Computed values

* V2O5 (Cc): r2SCAN+U, of the electrons alone, at long wavelengths Δn 0.416, optical refractive index 2.263 [experimental value: V2O5 (Pmmn): refractive index = 2.42]
* InAgS2 (I-42d), temperature: 300: Boltzmann equation in PET-MAD, on a structure that the potential relaxed and DFT didn't mean phonon thermal conductivity κ_ph at room temperature from the Peierls-Boltzmann equation with a learned interatomic potential 0.55 W/(m K), highest principal lattice thermal conductivity at room temperature from the Peierls–Boltzmann equation with a machine-learned force field 0.56 W/(m K), phonon thermal conductivity κ_ph in the direction where it is lowest, from the Boltzmann equation with an ML potential at room temperature 0.54 W/(m K), highest-to-lowest directional ratio of lattice thermal conductivity κ_l at room temperature obtained by solving the BTE with a machine learning potential (MLP) 1.03, average lattice thermal conductivity without isotope scattering at room temperature from the Boltzmann transport equation with a machine-learned interatomic potential 0.55 W/(m K), phonon ⟨Γ/ω⟩ at room temperature (MLIP, BTE) 5.60 %
* ordered KGa0.5Al0.5Se2 (C2/c): r²SCAN compression modulus 28 GPa
* ZnGa2GeN4 (Pc), (010) surface: r²SCAN VBM depth below vacuum 5.7 eV
* NaLiMgAlBTe5 (C2221): HSE06, on the structure from B3LYP HSE06 electronic dielectric constant 5.64
* ordered ZnSe0.75S0.25 (P-43m): r²SCAN formation energy from the elements -0.9 eV per atom
* C12H14BN (P1): r2SCAN+D4 total magnetic moment per atom 0.0 μ_B/atom
* (310) TiHfO surface (Cmmm): r²SCAN surface energy γ 1.9 J m⁻²
* (001) HgCu2SiSe4 surface (I-42m): r²SCAN (remark: may be polar) surface energy γ 1.0 J m⁻²
* Sc3BN (P-3m1): r²SCAN (remark: the magnetic order is undecided) max. atomic moment 0.46 Bohr magnetons, magnetization 0.11 T, abs((N_↑ − N_↓)/(N_↑ + N_↓)) at E_F 32 %, energy advantage of parallel spin alignment over the best alternative arrangement 0.2 meV per magnetic atom
* (0001) Ti6Ge2N9 surface (R-3m): r²SCAN E_vac − E_F 5.3 eV
* (10-11) MoO3 surface (R-3): r²SCAN surface energy γ 0.4 J m⁻²
* CeN (P63mc): HSE calculated direct band gap 1.35 eV
* RhSbAs (P21/c): r2SCAN+rVV10 G 83 GPa, Young's modulus of elasticity 206 GPa
* Ba2Pd(PO4)2 (C2/m): r²SCAN calculated band gap 1.9 eV
* BiTlTeSe (R3m): HSE06+D3 calculated direct band gap 0.51 eV, crystal density 8.42 g/cm^3